DFT results

- tetragonal AgKTe (space group P4/nmm, tetragonal): r²SCAN+rVV10 with independent particles and r²SCAN+rVV10's gap, where absorption reaches 1 per μm E(α = 1 μm⁻¹) 1.36 eV
- monoclinic BeCl$_{3}$Li (space group C2/m, monoclinic), gap: HSE06, wavelength: 589, thickness: 500: r²SCAN+rVV10 with independent particles and HSE06's gap, where absorption reaches 1 per μm E(α = 1 μm⁻¹) 7.82 eV
- rhombohedral Ac$_{3}$O$_{6}$Sc (space group R3, rhombohedral): an independent-particle absorption spectrum (r²SCAN, shifted to HSE06's gap) (remark: by direct transitions alone, 0.46 eV above the indirect gap) E(α = 1 μm⁻¹) 5.26 eV
- triclinic Hg$_{2}$Mo$_{2}$O$_{7}$ (space group P$\bar{1}$, triclinic): r²SCAN with independent particles and HSE06's gap, where absorption reaches 1 per μm E(α = 1 μm⁻¹) 3.25 eV
- AgMgF5 (space group C2/c): r²SCAN with independent particles and HSE06's gap, where absorption reaches 1 per μm (remark: by direct transitions alone, 0.15 eV above the indirect gap) E(α = 1 μm⁻¹) 2.47 eV
- cubic GeTe (space group Fm-3m): r²SCAN with independent particles and optB86b-vdW's gap, where absorption reaches 1 per μm E(α = 1 μm⁻¹) 0.32 eV
- MgAl2GeSb4 (space group I-4): r²SCAN+rVV10 with independent particles and HSE06's gap, where absorption reaches 1 per μm (remark: by direct transitions alone, 0.24 eV above the indirect gap) E(α = 1 μm⁻¹) 0.86 eV
- tetragonal Nb$_{2}$O$_{7}$Sn$_{2}$ (space group I4$_{1}$, tetragonal): r²SCAN with independent particles and HSE06's gap, where absorption reaches 1 per μm E(α = 1 μm⁻¹) 1.93 eV
- rhombohedral As$_{2}$Na$_{4}$Sr (space group R$\bar{3}$m, rhombohedral): r²SCAN+rVV10 with independent particles and r²SCAN+rVV10's gap, where absorption reaches 1 per μm (remark: by direct transitions alone, 0.10 eV above the indirect gap) E(α = 1 μm⁻¹) 1.15 eV
- orthorhombic Cl$_{2}$NaSSb (space group Cmcm, orthorhombic), gap: HSE06, wavelength: 589, thickness: 500: r²SCAN with independent particles and HSE06's gap, where absorption reaches 1 per μm (remark: by direct transitions alone, 0.30 eV above the indirect gap) E(α = 1 μm⁻¹) 3.33 eV
- Ca2Ag2Sn2Te5 (space group P-3m1), gap: HSE06, wavelength: 589, thickness: 500: r²SCAN+rVV10 with independent particles and HSE06's gap, where absorption reaches 1 per μm E(α = 1 μm⁻¹) 1.38 eV
- cubic perovskite cesium calcium fluoride (space group Pm$\bar{3}$m, cubic), gap: G0W0, wavelength: 157, thickness: 500: r²SCAN with independent particles and G0W0's gap, where absorption reaches 1 per μm E(α = 1 μm⁻¹) 11.30 eV